Relaxed structures from a DFT study of a Si vacancy near the interface of HfO2/SiO2 on Si0.75Ge0.25(001) strained to Si

They can include metastable forms and reference structures, such as a clean host or a free molecule. Learned potentials proposed many of the starting structures, and made any amorphous part.

A periodic cell (Ge22H4Hf33O130Si99, charge +1, net moment 1 μB), relaxed in HSE06:
288
Lattice="10.8885 0 0 0 10.8885 0 1.0626 -0.3853 38.1647" pbc="T T T"
O 2.804 2.871 0.14
O 2.879 8.69 0.105
Si 4.043 3.925 0.218
O 8.303 8.167 0.186
Si 9.461 9.307 0.205
Si 2.057 7.285 0.345
Si 1.615 1.811 0.408
Si 7.194 7.009 0.39
Si 7.482 1.816 0.461
Si 9.11 3.585 0.464
Si 4.094 9.666 0.614
Si 0.236 8.22 1.532
Si 8.502 0.084 1.635
Si 5.704 2.844 1.553
Si 3.068 5.594 1.613
Ge 8.285 5.4 1.727
Ge 5.579 8.173 1.676
Ge 10.885 2.779 1.78
Ge 2.892 0.361 2.05
Ge 1.548 4.227 2.919
Si 9.82 6.786 2.923
Ge 7.01 9.627 2.946
Si 6.907 4.081 3.129
Si 1.49 9.56 3.07
Si 9.747 1.282 3.199
Si 4.323 6.794 3.151
Ge 2.881 2.449 4.102
Si 8.313 2.688 4.422
Si 0.173 5.469 4.438
Ge 8.374 8.105 4.372
Si 2.869 8.165 4.395
Si 5.61 5.404 4.512
Si 0.17 10.799 4.534
Si 5.622 10.822 4.454
Si 4.217 3.906 5.63
Si 6.939 1.345 5.749
Si 1.549 1.312 5.785
Si 9.7 4.06 5.772
Si 1.536 6.796 5.754
Si 6.994 6.768 5.823
Si 4.231 9.494 5.798
Si 9.681 9.455 5.808
Ge 5.563 2.664 7.138
Si 11.07 2.697 7.14
Ge 2.875 5.333 7.066
Ge 8.3 -0.068 7.154
Si 2.92 0.006 7.173
Si 8.378 5.428 7.17
Si 5.627 8.127 7.174
Ge 11.042 8.088 7.184
Si 9.702 1.326 8.502
Si 1.51 4.048 8.534
Ge 6.96 4.074 8.525
Si 4.271 6.71 8.487
Ge 1.533 9.518 8.543
Si 4.253 1.321 8.589
Si 9.685 6.749 8.603
Si 6.952 9.479 8.574
Si 5.644 -0.023 9.937
Si 10.993 -0.046 9.898
Ge 8.323 2.647 9.932
Si 2.909 2.745 9.896
Si 5.594 5.414 9.928
Si 11.066 5.395 9.938
Ge 2.931 8.091 9.916
Si 8.324 8.134 9.944
Si 1.511 1.346 11.116
Si 4.273 4.066 11.345
Si 9.667 4.063 11.268
Si 1.527 6.754 11.313
Si 6.941 6.778 11.272
Si 4.333 9.489 11.266
Si 9.658 9.5 11.342
Si 6.966 1.291 11.387
Ge 2.917 0.043 12.482
Ge 11.02 2.608 12.534
Si 5.625 2.684 12.745
Ge 8.296 5.425 12.674
Si 2.95 5.493 12.69
Ge 5.65 8.14 12.741
Si 11.063 8.134 12.66
Si 8.302 -0.072 12.788
Ge 1.533 4.029 13.861
Si 1.608 9.544 13.861
Si 4.249 1.277 14.046
Si 9.707 6.806 14.05
Si 9.732 1.269 14.054
Si 6.946 4.054 14.142
Si 4.206 6.865 14.18
Ge 7.005 9.473 14.336
Si 2.612 2.46 15.212
Si 10.882 5.17 15.202
Si 0.515 0.131 15.283
Si 8.673 2.923 15.302
Si 3.228 8.729 15.336
Si 5.815 5.714 15.44
Si 5.022 10.373 15.373
Si 8.233 7.788 15.618
O 1.536 1.335 15.694
O 9.775 4.063 15.744
O 7.045 6.703 15.849
H 0.754 5.779 16.31
O 8.146 2.162 16.64
O 3.037 3.26 16.551
O 11.173 10.212 16.689
H 5.262 -0.078 16.777
O 2.457 8.626 16.805
O 5.107 5.37 16.859
O 8.885 8.027 17.103
Si 1.262 9.338 17.67
O 6.465 3.519 18.032
Si 7.851 2.69 18.144
Si 2.576 3.348 18.102
O 10.032 5.884 18.148
O 1.059 3.956 18.209
Si 5.306 4.617 18.27
Si 9.779 7.468 18.352
O 11.208 8.222 18.353
O 9.219 3.447 18.608
O 2.656 1.871 18.717
O 3.816 4.18 18.762
Si 10.495 4.462 18.795
O 1.948 10.242 18.818
O 7.457 1.474 19.102
O 5.936 5.539 19.438
Si 2.049 0.732 19.671
O 9.012 7.726 19.779
O 11.437 1.241 20.038
O 6.659 10.059 20.124
Si 7.524 0.53 20.399
O 10.71 4.692 20.363
O 9.116 0.242 20.599
O 2.916 0.563 21.014
Si 6.38 5.174 20.957
Si 10.379 1.014 21.211
O 7.822 4.52 21.231
Si 9.199 7.974 21.377
Hf 5.996 8.785 21.455
O 5.277 4.152 21.593
O 6.377 6.648 21.649
O 7.062 1.204 21.781
O 3.251 5.754 21.831
O 10.365 8.93 21.754
O 10.029 2.401 22.049
Hf 9.708 4.45 21.983
O 4.153 8.223 22.038
O 9.317 6.561 22.22
O 7.854 8.547 22.191
O 2.853 3.143 22.326
O 1.56 7.698 22.309
Si 3.888 4.363 22.356
O 11.033 0.267 22.492
Si 3.019 7.183 22.532
O 5.413 10.254 22.728
Hf 3.135 1.031 22.926
O 11.277 4.797 23.301
Hf 0.7 9.229 23.281
O 2.594 9.955 23.437
Hf 7.577 6.629 23.48
Hf 6.578 0.847 23.673
O 4.891 1.935 23.721
O 1.586 1.815 23.873
O 3.843 4.592 24.01
O 6.47 5.006 23.984
Hf 10.438 1.54 24.107
O 8.855 4.861 24.099
O 8.407 1.981 24.155
O 3.352 7.206 24.203
O 5.882 7.604 24.196
Hf 1.842 3.827 24.331
Hf 4.446 9.191 24.279
O 11.464 7.827 24.816
Hf 10.43 6.031 24.879
O 8.731 7.436 24.932
O 10.648 10.612 24.893
O 6.223 10.155 25.043
Hf 5.042 5.916 25.15
O 3.714 0.333 25.216
Hf 7.501 3.606 25.17
O 11.01 3.063 25.417
O 1.38 5.484 25.606
O 6.574 1.678 25.676
Hf 4.537 2.194 25.852
O 2.713 3.009 26.052
O 5.588 4.009 26.095
Hf 2.159 7.315 26.167
O 3.711 8.774 26.178
O 6.703 6.273 26.485
O 3.758 6.029 26.673
O 8.619 9.769 26.671
O 9.798 6.002 26.76
Hf 6.839 -0.238 26.898
Hf 8.312 7.582 26.93
Hf 10.538 10.431 26.944
O 1.464 0.779 27.021
O 1.287 9.123 27.026
O 7.991 3.756 27.064
Hf 3.027 10.476 27.056
O 9.94 1.459 27.2
Hf 0.949 2.718 27.319
O 4.689 0.914 27.5
O 6.515 8.829 27.704
Hf 6.518 4.925 28.053
O 1.94 6.9 28.225
O 9.987 7.937 28.175
O 7.265 1.147 28.329
O 10.392 3.919 28.363
Hf 8.879 2.501 28.526
O 2.249 3.798 28.489
O 4.915 3.697 28.642
Hf 3.388 5.48 28.661
O 8.041 6.172 28.701
Hf 9.973 5.867 28.895
O 5.232 6.41 29.003
O 2.779 9.721 29.019
O 10.635 10.332 29.028
Hf 0.844 8.518 29.129
Hf 5.602 1.887 29.351
O 0.937 1.881 29.53
Hf 5.793 8.345 29.531
O 7.309 3.469 29.564
O 5.412 10.495 29.793
O 3.742 1.52 30.067
O 11.071 6.949 30.279
O 9.273 1.869 30.42
Hf 2.371 2.987 30.372
O 7.408 8.229 30.516
O 2.904 5.125 30.553
Hf 10.908 0.494 30.735
Hf 3.614 10.379 30.661
O 9.571 4.636 30.95
O 4.431 8.492 31.029
O 0.935 9.368 31.039
O 5.878 2.485 31.404
Hf 7.949 3.241 31.54
O 1.958 0.867 31.778
O 1.102 3.695 31.855
Si 7.745 8.426 32.078
O 3.545 3.409 32.227
Si 10.618 4.494 32.159
O 7.095 4.923 32.234
Hf 11.192 7.868 32.288
O 9.905 0.102 32.436
O 2.433 7.222 32.418
O 9.202 7.871 32.359
O 7.485 9.97 32.457
Hf 2.553 5.203 32.642
Si 4.856 2.606 32.67
O 7.85 1.727 32.809
O 11.274 5.818 32.8
O 3.251 9.858 32.826
O 6.541 7.601 32.896
Si 8.435 0.256 33.07
O 4.268 1.143 33.071
O 4.769 5.97 33.111
Hf 4.111 7.978 33.068
Si 2.768 0.48 33.151
Si 6.417 5.952 33.236
O 9.836 3.579 33.282
O 5.454 3.32 34.013
O 11.229 8.71 34.098
O 1.963 0.753 34.495
O 2.523 5.291 34.623
O 7.245 5.851 34.642
O 8.281 0.053 34.693
Si 10.035 3.411 34.925
O 3.483 7.74 34.948
O 11.558 2.854 35.301
O 9.329 7.438 35.426
O 3.518 2.517 35.524
O 8.851 2.47 35.462
Si 5.138 2.787 35.526
O 9.665 4.88 35.487
Si 10.807 8.142 35.53
Si 2.002 1.911 35.631
Si 8.531 6.048 35.615
Si 2.545 6.577 35.595
Si 7.835 1.223 35.701
O 6.231 1.574 35.673
O 1.026 7.041 35.943
O 5.456 3.783 36.787
O 10.803 9.222 36.786
O 1.948 1.206 37.104
O 7.874 6.009 37.107
O 3.073 6.146 37.08
O 8.127 0.731 37.21
H 10.745 3.643 37.349
H 5.731 9.983 37.603

A periodic cell (Ge22H4Hf33O130Si99, charge -1, net moment 1 μB), relaxed in HSE06:
288
Lattice="10.8885 0 0 0 10.8885 0 1.0626 -0.3853 38.1647" pbc="T T T"
O 2.718 2.859 -0.001
Si 4.021 3.813 0.224
O 8.349 8.084 0.178
Si 1.625 1.676 0.304
Si 1.986 7.048 0.329
Si 9.471 9.258 0.255
Si 4.016 9.419 0.291
Si 7.476 1.814 0.503
Si 9.153 3.552 0.529
Si 7.198 6.977 0.452
Si 0.272 8.169 1.546
Ge 3.079 0.256 1.619
Si 5.566 2.61 1.6
Ge 5.554 8.211 1.637
Si 8.464 0.052 1.665
Si 3.088 5.472 1.654
Ge 0.093 2.676 1.77
Ge 8.267 5.346 1.775
Si 9.817 6.768 2.948
Si 1.619 9.617 2.912
Ge 1.713 4.013 3.015
Ge 6.825 9.778 2.994
Si 6.827 3.994 3.103
Si 4.336 6.8 3.122
Si 9.75 1.267 3.197
Ge 8.341 8.206 4.334
Si 5.315 0.342 4.398
Ge 3.252 2.396 4.378
Si 8.309 2.691 4.424
Si 0.258 5.423 4.416
Si 2.909 8.227 4.35
Si 5.635 5.428 4.507
Si 0.29 10.828 4.456
Si 1.571 6.844 5.718
Si 9.744 9.516 5.747
Si 1.615 1.337 5.814
Si 6.93 1.368 5.767
Si 4.26 4.056 5.792
Si 9.725 4.075 5.758
Si 7.026 6.814 5.8
Si 4.261 9.586 5.768
Ge 8.349 -0.01 7.114
Si 0.213 2.723 7.136
Ge 2.896 5.469 7.137
Ge 11.06 8.126 7.146
Si 5.65 8.199 7.135
Si 2.932 0.007 7.211
Ge 5.634 2.74 7.194
Si 8.411 5.469 7.152
Si 9.734 1.361 8.505
Si 1.534 4.098 8.533
Si 4.314 6.814 8.519
Si 7.005 9.522 8.544
Si 4.287 1.362 8.588
Ge 7.021 4.134 8.565
Si 9.72 6.788 8.587
Ge 1.543 9.53 8.562
Si 5.688 0.015 9.923
Si 11.017 -0.01 9.906
Ge 8.37 2.688 9.949
Si 2.938 2.787 9.891
Si 11.092 5.436 9.94
Si 5.627 5.476 9.938
Si 8.355 8.175 9.93
Ge 2.959 8.15 9.955
Si 1.542 1.386 11.117
Si 4.302 4.11 11.343
Si 9.707 4.105 11.283
Si 1.557 6.788 11.326
Si 6.978 6.83 11.279
Si 4.37 9.55 11.278
Si 9.683 9.535 11.347
Si 6.998 1.331 11.388
Ge 2.952 0.098 12.492
Ge 11.057 2.647 12.542
Si 5.652 2.723 12.745
Si 2.976 5.524 12.7
Ge 8.327 5.469 12.677
Ge 5.68 8.186 12.746
Si 11.088 8.17 12.669
Si 8.329 -0.035 12.794
Ge 1.563 4.062 13.882
Si 1.639 9.585 13.863
Si 4.281 1.322 14.061
Si 9.762 1.308 14.06
Si 6.976 4.095 14.14
Si 9.733 6.842 14.066
Si 4.236 6.902 14.182
Ge 7.03 9.515 14.347
Si 2.637 2.487 15.224
Si 10.902 5.199 15.214
Si 0.544 0.167 15.285
Si 8.697 2.96 15.304
Si 3.254 8.762 15.337
Si 5.843 5.747 15.439
Si 5.045 10.409 15.384
Si 8.247 7.822 15.621
O 1.566 1.362 15.732
O 9.798 4.093 15.781
O 7.062 6.737 15.888
H 0.766 5.803 16.334
O 3.06 3.276 16.581
O 8.156 2.2 16.651
O 11.19 10.241 16.698
H 5.27 -0.049 16.794
O 2.477 8.651 16.817
O 5.133 5.381 16.864
O 8.898 8.058 17.121
Si 1.278 9.362 17.664
Si 2.589 3.372 18.118
O 6.468 3.527 18.085
Si 7.861 2.708 18.153
O 1.07 3.975 18.238
O 10.044 5.91 18.179
Si 5.313 4.638 18.273
Si 9.793 7.498 18.356
O 11.222 8.251 18.369
O 9.224 3.468 18.638
O 2.667 1.904 18.762
O 3.823 4.212 18.784
Si 10.503 4.482 18.806
O 1.958 10.262 18.829
O 7.483 1.482 19.113
O 5.938 5.566 19.45
Si 2.052 0.747 19.681
O 9.023 7.749 19.792
O 11.436 1.248 20.052
O 6.657 10.071 20.139
Si 7.525 0.541 20.41
O 10.713 4.704 20.382
O 9.113 0.243 20.63
O 2.911 0.568 21.032
Si 6.373 5.183 20.963
Si 10.381 1.019 21.225
O 7.812 4.528 21.25
Si 9.193 7.981 21.388
Hf 5.99 8.79 21.459
O 5.266 4.162 21.599
O 6.368 6.654 21.665
O 7.052 1.211 21.793
O 3.236 5.76 21.836
O 10.35 8.938 21.79
Hf 9.704 4.455 21.99
O 4.145 8.226 22.037
O 10.026 2.404 22.066
O 9.309 6.566 22.23
O 7.844 8.55 22.202
O 2.845 3.146 22.335
O 1.55 7.705 22.32
Si 3.876 4.37 22.358
O 11.04 0.273 22.504
Si 3.01 7.19 22.537
O 5.409 10.253 22.741
Hf 3.127 1.033 22.939
O 11.268 4.8 23.314
Hf 0.693 9.234 23.301
O 2.591 9.955 23.45
Hf 7.571 6.631 23.489
Hf 6.572 0.845 23.685
O 4.883 1.932 23.735
O 1.579 1.818 23.885
O 3.831 4.601 24.012
O 6.462 5.007 23.986
Hf 10.43 1.54 24.121
O 8.846 4.862 24.11
O 8.399 1.978 24.163
O 3.345 7.213 24.208
O 5.873 7.607 24.207
Hf 1.836 3.828 24.343
Hf 4.439 9.194 24.295
O 11.456 7.826 24.829
Hf 10.417 6.03 24.895
O 8.721 7.437 24.945
O 10.635 10.607 24.9
O 6.216 10.153 25.057
O 3.708 0.326 25.231
Hf 7.489 3.605 25.177
Hf 5.035 5.915 25.154
O 10.999 3.061 25.424
O 1.37 5.482 25.618
O 6.568 1.675 25.686
Hf 4.531 2.182 25.871
O 2.709 3.002 26.054
O 5.577 4.004 26.088
Hf 2.152 7.312 26.18
O 3.705 8.77 26.193
O 6.692 6.265 26.487
O 3.749 6.022 26.671
O 8.604 9.763 26.685
O 9.784 5.996 26.769
Hf 6.819 -0.249 26.921
Hf 8.298 7.576 26.948
O 1.455 0.766 27.015
O 1.279 9.115 27.04
Hf 10.524 10.421 26.957
O 7.981 3.752 27.068
Hf 3.015 10.463 27.083
O 9.926 1.45 27.205
Hf 0.935 2.704 27.331
O 4.693 0.889 27.506
O 6.501 8.819 27.726
Hf 6.509 4.916 28.059
O 1.945 6.899 28.233
O 9.97 7.931 28.186
O 7.26 1.14 28.34
O 10.383 3.913 28.357
Hf 8.872 2.497 28.544
O 2.241 3.782 28.48
O 4.909 3.679 28.623
Hf 3.377 5.463 28.662
O 8.02 6.174 28.702
Hf 9.952 5.853 28.918
O 5.216 6.393 29.007
O 2.769 9.72 29.045
O 10.619 10.323 29.029
Hf 0.827 8.502 29.149
Hf 5.596 1.883 29.365
O 0.917 1.867 29.504
O 7.3 3.468 29.567
Hf 5.764 8.329 29.559
O 5.412 10.487 29.81
O 3.728 1.51 30.044
O 11.066 6.925 30.271
O 9.271 1.872 30.424
Hf 2.349 2.965 30.366
O 2.894 5.094 30.538
O 7.374 8.194 30.538
Hf 10.891 0.479 30.742
Hf 3.621 10.37 30.692
O 9.54 4.653 30.902
O 4.415 8.484 31.06
O 0.881 9.348 31.05
O 5.847 2.5 31.393
Hf 7.926 3.241 31.569
O 1.941 0.838 31.735
O 1.052 3.679 31.819
Si 10.575 4.494 32.124
Si 7.71 8.391 32.105
O 3.5 3.374 32.222
O 7.067 4.921 32.25
Hf 11.158 7.863 32.331
O 9.874 0.087 32.424
O 2.395 7.204 32.423
O 9.169 7.829 32.355
O 7.466 9.938 32.467
Hf 2.513 5.178 32.634
Si 4.823 2.584 32.666
O 7.806 1.687 32.765
O 11.239 5.805 32.774
O 6.503 7.581 32.922
O 3.19 9.827 32.852
O 4.245 1.09 32.984
Si 8.407 0.234 33.079
Si 2.728 0.466 33.136
O 4.726 5.946 33.107
Hf 4.046 7.945 33.144
O 9.747 3.591 33.22
Si 6.374 5.932 33.267
O 5.434 3.279 33.998
O 11.163 8.71 34.113
O 1.889 0.787 34.429
O 2.438 5.201 34.583
O 8.264 0.05 34.693
O 7.173 5.837 34.678
Si 9.967 3.424 34.892
O 3.408 7.597 34.982
O 11.497 2.883 35.203
O 3.48 2.498 35.432
O 8.774 2.484 35.388
O 9.607 4.896 35.434
O 9.248 7.448 35.412
Si 5.105 2.752 35.532
O 6.189 1.521 35.64
Si 1.939 1.944 35.584
Si 2.432 6.439 35.625
Si 10.737 8.127 35.556
Si 7.803 1.216 35.716
Si 8.469 6.05 35.653
O 11.814 6.969 35.873
O 5.451 3.735 36.775
O 10.789 9.182 36.809
O 1.835 1.235 37.017
O 2.825 5.86 37.085
O 7.857 5.99 37.145
O 8.149 0.763 37.206
H 5.767 9.506 37.22
H 10.687 3.607 37.364
O 3.993 7.894 37.998

A periodic cell (Ge22H4Hf33O130Si99, charge -2), relaxed in HSE06:
288
Lattice="10.8885 0 0 0 10.8885 0 1.0626 -0.3853 38.1647" pbc="T T T"
O 2.769 2.739 0.057
O 8.332 8.099 0.121
Si 9.493 9.231 0.249
Si 2.003 6.973 0.346
Si 3.948 9.397 0.329
Si 1.621 1.607 0.374
Si 4.092 3.644 0.356
Si 7.194 6.985 0.442
Si 9.157 3.558 0.538
Si 7.494 1.822 0.561
Si 0.253 8.091 1.54
Si 8.508 0.033 1.646
Ge 5.553 8.218 1.617
Ge 2.987 0.149 1.736
Si 3.128 5.414 1.669
Ge 0.095 2.697 1.781
Ge 8.261 5.36 1.766
Si 5.619 2.424 1.864
Si 1.526 9.541 2.928
Ge 1.698 4.032 3.031
Si 9.783 6.762 2.956
Ge 6.824 9.808 2.955
Si 6.849 4.028 3.112
Si 4.332 6.814 3.115
Si 9.739 1.287 3.197
Si 5.218 0.638 3.987
Si 2.904 8.247 4.349
Ge 8.305 8.228 4.304
Ge 3.177 2.423 4.39
Si 8.32 2.735 4.431
Si 0.247 5.454 4.411
Si 5.622 5.446 4.508
Si 0.251 10.83 4.46
Si 6.83 1.399 5.627
Si 4.286 9.754 5.595
Si 1.554 6.881 5.712
Si 9.685 9.54 5.735
Si 1.555 1.37 5.814
Si 4.206 4.092 5.778
Si 9.715 4.116 5.76
Si 6.988 6.861 5.788
Ge 8.251 0.039 7.035
Si 5.589 8.297 7.044
Si 2.927 0.037 7.147
Ge 5.602 2.759 7.137
Si 11.058 2.752 7.139
Ge 2.866 5.507 7.133
Si 8.377 5.512 7.134
Ge 11.024 8.163 7.125
Si 4.258 1.391 8.549
Si 9.661 1.385 8.459
Si 1.507 4.126 8.522
Ge 6.98 4.158 8.523
Si 4.289 6.884 8.467
Ge 1.53 9.573 8.515
Si 6.956 9.56 8.501
Si 9.692 6.821 8.57
Si 5.653 0.048 9.896
Si 10.976 0.023 9.851
Ge 8.327 2.721 9.923
Si 2.915 2.813 9.867
Si 5.592 5.521 9.887
Si 11.062 5.467 9.924
Ge 2.927 8.187 9.925
Si 8.316 8.216 9.892
Si 1.502 1.415 11.079
Si 6.945 6.861 11.243
Si 4.276 4.15 11.307
Si 9.672 4.131 11.258
Si 1.529 6.823 11.303
Si 4.336 9.582 11.255
Si 9.653 9.569 11.31
Si 6.962 1.362 11.364
Ge 2.909 0.128 12.463
Ge 11.028 2.676 12.518
Ge 8.293 5.501 12.649
Si 11.054 8.204 12.642
Si 5.62 2.759 12.717
Si 2.949 5.554 12.677
Ge 5.65 8.213 12.721
Si 8.303 -0.002 12.767
Si 1.608 9.613 13.844
Ge 1.538 4.089 13.863
Si 9.736 1.335 14.04
Si 4.246 1.352 14.028
Si 9.703 6.87 14.041
Si 6.95 4.121 14.12
Si 4.213 6.924 14.166
Ge 7.006 9.541 14.323
Si 2.611 2.512 15.204
Si 10.872 5.226 15.189
Si 0.519 0.197 15.27
Si 8.673 2.988 15.284
Si 3.231 8.788 15.309
Si 5.825 5.772 15.424
Si 5.017 10.439 15.35
Si 8.225 7.848 15.605
O 1.539 1.392 15.728
O 9.77 4.123 15.772
O 7.038 6.767 15.886
H 0.728 5.832 16.315
O 8.14 2.227 16.642
O 3.05 3.289 16.571
O 11.172 10.274 16.694
H 5.234 -0.017 16.763
O 2.46 8.678 16.8
O 5.135 5.392 16.864
O 8.879 8.068 17.117
Si 1.263 9.387 17.645
Si 7.859 2.719 18.146
Si 2.584 3.386 18.105
O 6.46 3.531 18.109
O 1.065 3.989 18.235
O 10.04 5.928 18.192
Si 5.309 4.651 18.27
Si 9.783 7.518 18.346
O 11.208 8.278 18.36
O 9.22 3.481 18.637
O 2.663 1.922 18.764
O 3.817 4.226 18.779
Si 10.499 4.495 18.8
O 1.948 10.277 18.822
O 7.499 1.489 19.115
O 5.931 5.575 19.456
Si 2.052 0.758 19.674
O 9.023 7.765 19.796
O 11.438 1.258 20.063
O 6.664 10.078 20.146
Si 7.532 0.55 20.412
O 10.713 4.702 20.382
O 9.118 0.243 20.645
O 2.914 0.574 21.027
Si 6.38 5.184 20.962
Si 10.388 1.02 21.235
O 7.82 4.529 21.252
Si 9.199 7.981 21.39
Hf 6.002 8.789 21.46
O 5.277 4.162 21.605
O 6.379 6.653 21.674
O 7.056 1.217 21.797
O 3.246 5.759 21.843
O 10.357 8.932 21.805
Hf 9.713 4.454 21.991
O 4.16 8.224 22.05
O 10.034 2.403 22.08
O 9.315 6.564 22.232
O 7.852 8.551 22.21
O 2.857 3.145 22.343
O 1.565 7.705 22.327
Si 3.887 4.37 22.365
O 11.048 0.27 22.512
Si 3.024 7.189 22.547
O 5.423 10.248 22.747
Hf 3.139 1.029 22.934
O 11.279 4.792 23.322
Hf 0.705 9.231 23.311
Hf 7.582 6.624 23.496
O 2.604 9.955 23.454
Hf 6.585 0.841 23.691
O 4.892 1.922 23.745
O 1.593 1.81 23.888
O 3.843 4.601 24.018
O 6.476 4.999 23.996
Hf 10.444 1.534 24.132
O 8.858 4.857 24.118
O 8.413 1.971 24.175
O 3.357 7.21 24.217
O 5.887 7.597 24.224
Hf 4.453 9.191 24.305
Hf 1.849 3.819 24.352
O 11.469 7.819 24.837
Hf 10.429 6.022 24.905
O 10.651 10.6 24.911
O 8.733 7.426 24.956
O 6.236 10.146 25.062
O 3.728 0.308 25.246
Hf 7.503 3.597 25.192
Hf 5.052 5.905 25.167
O 11.017 3.049 25.436
O 1.384 5.474 25.625
O 6.582 1.667 25.694
Hf 4.546 2.164 25.886
O 2.726 2.99 26.059
O 5.589 3.99 26.097
Hf 2.168 7.301 26.188
O 3.723 8.758 26.203
O 6.711 6.246 26.503
O 3.762 6.008 26.677
O 8.621 9.751 26.698
O 9.797 5.982 26.778
Hf 6.834 -0.26 26.932
O 1.476 0.751 27.024
Hf 8.314 7.562 26.963
O 1.297 9.101 27.05
Hf 10.541 10.408 26.972
O 7.996 3.736 27.083
Hf 3.035 10.448 27.102
O 9.945 1.436 27.219
Hf 0.956 2.688 27.348
O 4.716 0.869 27.518
O 6.513 8.81 27.736
Hf 6.529 4.898 28.082
O 1.97 6.889 28.24
O 9.987 7.916 28.196
O 7.28 1.125 28.352
O 10.403 3.897 28.366
O 2.265 3.766 28.487
Hf 8.892 2.479 28.566
O 4.933 3.661 28.642
Hf 3.398 5.449 28.674
O 8.038 6.161 28.719
Hf 9.97 5.834 28.935
O 5.236 6.38 29.016
O 10.643 10.307 29.04
O 2.792 9.707 29.059
Hf 0.848 8.486 29.16
Hf 5.623 1.865 29.4
O 0.944 1.85 29.514
O 7.323 3.447 29.589
Hf 5.782 8.321 29.577
O 5.435 10.478 29.833
O 3.75 1.494 30.055
O 11.093 6.903 30.27
O 9.299 1.849 30.437
Hf 2.376 2.952 30.381
O 2.914 5.076 30.543
O 7.396 8.197 30.547
Hf 3.639 10.355 30.716
Hf 10.92 0.46 30.762
O 9.568 4.631 30.911
O 4.431 8.47 31.068
O 0.907 9.327 31.058
O 5.873 2.478 31.427
Hf 7.956 3.214 31.602
O 1.966 0.817 31.755
O 1.078 3.655 31.83
Si 10.6 4.468 32.138
Si 7.737 8.369 32.119
O 3.534 3.36 32.231
O 7.081 4.894 32.25
O 9.195 7.796 32.345
Hf 11.185 7.84 32.347
O 9.905 0.064 32.436
O 2.42 7.186 32.431
O 7.503 9.91 32.507
Si 4.85 2.572 32.71
Hf 2.542 5.158 32.651
O 7.837 1.653 32.781
O 11.265 5.783 32.778
O 6.524 7.554 32.919
O 3.215 9.81 32.868
O 4.265 1.075 33.001
Si 8.446 0.207 33.116
O 4.744 5.926 33.107
Si 2.752 0.449 33.164
O 9.77 3.563 33.227
Hf 4.065 7.925 33.171
Si 6.393 5.906 33.272
O 5.44 3.266 34.051
O 11.186 8.694 34.111
O 1.916 0.766 34.456
O 2.459 5.168 34.587
O 8.326 0.027 34.728
O 7.197 5.811 34.672
Si 9.99 3.397 34.915
O 3.427 7.555 34.991
O 11.519 2.851 35.217
O 8.783 2.466 35.386
O 9.631 4.878 35.424
O 9.27 7.427 35.386
O 3.503 2.469 35.476
O 6.205 1.445 35.589
Si 1.962 1.912 35.632
Si 5.135 2.693 35.592
Si 2.446 6.398 35.644
Si 10.757 8.106 35.558
Si 7.822 1.192 35.744
Si 8.492 6.031 35.655
O 11.827 6.935 35.85
O 10.827 9.161 36.796
O 5.535 3.582 36.884
O 1.849 1.199 37.054
O 2.822 5.797 37.089
O 7.867 5.974 37.131
O 8.117 0.801 37.252
H 5.658 9.551 37.259
H 10.679 3.603 37.362
O 3.983 7.828 37.987
